PBE run on Ir2Co3 [Immm] finished: magnetic moment per atom = 1.0 μ_B/atom
r²SCAN+rVV10 run on CaI₂ (calcium diiodide) [Pnnm] finished: theoretical max. energy gap near E_F = 3.945 eV, theoretical HOMO-LUMO gap = 3.945 eV; vs measured: CaI2 (P-3m1): band gap 6.0 eV
PET-OMAD-S (machine-learned potential) run on ZrGeSi₄N₈ [C2/m] finished: B_0 = 256 GPa
PBE run on RuCoAl₂(110) slab [P4/mmm], 10.3 Å thick finished: density of electronic states g(E) within roughly 0.2 eV on either side of the Fermi level = 0.791 states/eV per atom
revPBE run on CaCN₂ (calcium carbodiimide) [R3̄m], (112̄0) face, 3.7 Å thick finished: electron affinity (EA) = 1.6 eV
PET-OMat-S (machine-learned potential) run on cubic trisilicon tetranitride, neutral Vac_Si (4-fold site), silicon-rich, 28 atoms/cell (remark: doubtful: the cell, or its vacuum, may be too small for this result) finished: energy of formation = 9.3 eV
LDA run on Cs₂Pb₂Br₃Cl₃ [Fmmm] finished: electron band mass = 0.19 m0
PBE run on SrPtSb [P6̄m2], biaxially strained by +0.75% in the ordered crystal's own (0001) plane finished: density of electronic states g(E) within roughly 0.4 eV on either side of the Fermi level = 0.479 states/eV per atom
PET-OMat-S (machine-learned potential) run on LiMg2Sn [Cm], (010) surface, 6.5 Å film finished: surface energy = 0.5 J/m²
SCAN run on ordered Si₀.₅Sn₀.₁₂₅Ge₀.₃₇₅ [P2₁/m] (remark: doubtful: it includes the strain energy of another functional's geometry) finished: enthalpy of formation = 0.1 eV/atom
r²SCAN+rVV10 run on Ti₂BC(100) slab [P2₁/m], 13.1 Å thick finished: surface energy = 2.0 J/m²
optB86b-vdW run on NbSTe [R3m] (remark: doubtful: it includes the strain energy of another functional's geometry) finished: enthalpy of formation = -0.8 eV/atom
LDA run on FeNiI₄ [P2₁/m], atomically thin sheet, 1L nanosheet (remark: doubtful: it includes the strain energy of another functional's geometry) finished: enthalpy of formation = -0.3 eV/atom
PBEsol run on ordered Sn₀.₂₅Ge₀.₇₅ [P6₃mc], P_Ge (next to 3 Ge and 1 Sn), 1 of 24 replaced (remark: doubtful) finished: net spin magnetic moment per cell = 0.443 Bohr magnetons, maximum site-projected spin moment = 0.050 Bohr magnetons
revPBE run on Nb₂WMo₂(100) slab [C2/m], 19.5 Å thick finished: density of electronic states g(E) within roughly 0.2 eV on either side of the Fermi level = 0.618 states/eV per atom
PBE run on TiTaAl₄(010) slab [Amm2], 5.8 Å thick (remark: doubtful: it includes the strain energy of another functional's geometry) finished: surface energy = 1.8 J/m²